First-principles data

At the HSE06+D3 level, C6H4F8N2O6 in P-1 (-1% uniaxial strain along [100]) shows a maximum first-shell O–neighbour separation r_max of 1.424 Å.
At the PBEsol level, RbKS5 in Cm shows a CBM effective mass of 0.95 mₑ.